First-principles data

Within DFT-r2SCAN, nickel-site copper in PdNi4In (space group F-43m) (3.12% Cu doping) is found to have a density of states within about 0.4 eV of the Fermi level of 1.070 states/eV per atom.
Within DFT-r2SCAN, Ga3As2N (space group Cmc21) is found to have a formation energy of -0.40 eV/atom.
RbO2I (space group Cmcm) was studied in DFT-HSE06, where its volume equals 22.3 Å³/atom.
A neutral Ga vacancy (site 6 of 6) in Ga2TeSe (space group P3m1) (36-atom cell, from the pure elements) was studied in HSE06+D3(BJ) (remark: doubtful: it includes the strain energy of another functional's geometry), where its formation energy equals 2.42 eV.
Within DFT-HSE06, a neutral vacancy on the nitrogen sublattice (site 2 of 4) in Y4Sc3InN8 (space group P2/m) (32 atoms per supercell) is found to have a calculated widest gap near the Fermi level of 0.724 eV and a calculated gap between filled and empty levels of 0.000 eV.
Indium-site bismuth in B1 InN (1 in every 16 substituted) was studied in PET-OMat-S (machine-learned potential), where its substitution energy equals 1.30 eV.
Within DFT (LDA), Sc3S4 (space group Cmmm) is found to have a density of states within about 0.4 eV of the Fermi level of 0.256 states/eV per atom.
Silicon-site germanium (next to 4 Mn and 1 Si) in MnFeSi4 (space group P4/mmm) (1 in every 36 substituted) was studied in DFT-PBEsol, where its substitution energy equals 0.66 eV.
Within DFT-r2SCAN, a film with its surfaces parallel to the (100) planes of Rh2InSn (parent-cubic {110} orientation, thickness of about 9 Å, with replacement of the outermost indium by magnesium) is found to have a density of states within about 0.2 eV of the Fermi level of 0.625 states/eV per atom.
Mg2CdZn3Te6 (space group P1) was studied in DFT-r2SCAN, where its lattice constant a equals 4.436 Å, its lattice constant b equals 7.301 Å and its lattice constant c equals 11.83 Å.
Within DFT-r2SCAN, NaCu3ZrSe2S2 (space group Cmm2) is found to have a formation energy of -0.87 eV/atom.
Titanium-site calcium (site 2 of 2) in γ-Ti3O5 (1 in every 12 substituted) was studied in DFT-PBEsol, where its substitution energy equals -0.43 eV.
Tellurium-site selenium (site 1 of 3) in MgTe (space group R3m) (1 in every 21 substituted) was studied in DFT-PBEsol, where its substitution energy equals -0.69 eV.
Aluminum-site gallium in ScZrNi4Al2 (space group P-6m2) (12.5% Ga doping) was studied in DFT-PBEsol (remark: doubtful: differences from other cells or methods may come from unequal k-meshes, smearings or other settings), where its density of states within about 0.4 eV of the Fermi level equals 0.650 states/eV per atom.
Cobalt-site copper in TaCoAl5 (space group P4/mmm) (1 in every 4 substituted) was studied in TM, where its density of states within about 0.4 eV of the Fermi level equals 0.481 states/eV per atom.
Chlorine-site sulfur in LiAgCl2 (space group I-42d) (1 in every 16 substituted) was studied in DFT-r2SCAN, where its net spin moment of the cell equals 1 μB and its largest spin moment on one atom equals 0.401 μB.
Within DFT (LDA), the PtPd5GeSi2(010) surface (space group Amm2) (22.3 Å thin film) is found to have a density of states within about 0.2 eV of the Fermi level of 0.218 states/eV per atom.
the Ti2ZnAl(110) surface (space group P4/mmm) (9.9 Å thin film) was studied in MS1, where its work function equals 3.99 eV.
Within DFT-r2SCAN, the K2N2Cl(010) surface (space group C2/m) (6.3 Å thin film) is found to have a work function of 1.57 eV.
Within DFT-HSE06, the Y3Ru2In(110) surface (space group P4/mmm) (9.7 Å thin film) (remark: doubtful: it includes the strain energy of another functional's geometry) is found to have a surface energy of 1.48 J/m2.
Zr5TiIr2 (space group P-4m2) was studied in DFT-HSE06, where its calculated band gap equals 0.00 eV.
the La2I5(010) surface (space group P21/m) (8.6 Å thin film) was studied in DFT-PBEsol, where its ionization energy equals 3.63 eV.
Within PBEsol+SOC, X1-Gd2SiO5 is found to have a calculated widest gap near the Fermi level of 3.068 eV and a calculated gap between filled and empty levels of 3.068 eV. As measured, it has a band gap of 5.95 eV (monoclinic, single crystal).
the Hf4MoPd(110) surface (space group P4/mmm) (9.4 Å thin film) was studied in r2SCAN+SOC, where its work function equals 4.28 eV.
Within DFT-PBEsol, the Cd2Hg2ZnSe5(100) surface (space group I-4m2) (8.5 Å thin film) is found to have an electron affinity of 4.56 eV.
Within HSE12, oxygen-site sulfur in FrBe2BO3F2 (space group R32) (1 in every 12 substituted) (remark: doubtful: the cell isn't fully relaxed) is found to have a calculated widest gap near the Fermi level of 5.901 eV and a calculated gap between filled and empty levels of 5.901 eV.
Within DFT-HSE06, CuO (space group I4/m) is found to have a density of states within about 0.4 eV of the Fermi level of 0.401 states/eV per atom.
A neutral vacancy on the tantalum sublattice in Ta4Nb (space group I4/m) (Nb-rich environment, 25 atoms per supercell) was studied in DFT-PBEsol, where its formation energy equals 3.28 eV.
Ag3AsS4 (space group Pmn21) was studied in r2SCAN0, where its calculated gap between filled and empty levels equals 2.668 eV.
the Au8Ag(110) surface (space group I4/mmm) (18.3 Å thin film) was studied in DFT-HSE06, where its work function equals 4.94 eV.
MgY2Ni9 (space group R3m) was studied in DFT-HSE06, where its calculated band gap equals 0.00 eV.
Within DFT-HSE06, Ga3N2P (space group Cmc21) is found to have a formation energy of -0.41 eV/atom.